Computed values

Calculations on BaSrSn2Br12 in R-3m with GGA-PBEsol yield a formation enthalpy of -1.35 eV atom⁻¹.

Calculations on GaB5N4P2 in P-6m2 with HSE (remark: doubtful: it includes the strain energy of another functional's geometry) yield a formation enthalpy of 0.13 eV atom⁻¹.

Calculations on KBe4As3 in P4/mmm with GGA-PBEsol yield a formation enthalpy of -0.25 eV atom⁻¹.

With PBEsol+D3(BJ), we obtain for Ca2PbCl6 in P-31m a formation enthalpy of -2.24 eV atom⁻¹.

Calculations on Sc4BAs2 in I4/mmm with revTPSS yield a formation enthalpy of -0.88 eV atom⁻¹.

Calculations on La2NiPdZn in Imm2 with optB86b-vdW (remark: doubtful: it includes the strain energy of another functional's geometry) yield a formation enthalpy of -0.54 eV atom⁻¹.

Calculations on SrPb3Po4 in Pm-3m with PET-MAD-S 1.6 (machine-learned potential) yield a formation enthalpy of -0.65 eV atom⁻¹.

Calculations on FeMgIn3 in Pm-3m with HSE (remark: not the ground state; doubtful: it includes the strain energy of another functional's geometry) yield a formation enthalpy of 0.53 eV atom⁻¹.

With PET-OMat-S (machine-learned potential), we obtain for Sc3Fe2Mn6Ni in R-3m a formation enthalpy of -0.14 eV atom⁻¹.

Calculations on Ag2HgBr2I2 in P1 with r²SCAN yield a formation enthalpy of -0.53 eV atom⁻¹.

Calculations on TiNi5 in C2/m with LDA (remark: doubtful: it includes the strain energy of another functional's geometry) yield a formation enthalpy of -0.31 eV atom⁻¹.

Calculations on K2Ag2CuPdS4 in Cm with HSE (remark: doubtful: it includes the strain energy of another functional's geometry) yield a formation enthalpy of -0.52 eV atom⁻¹.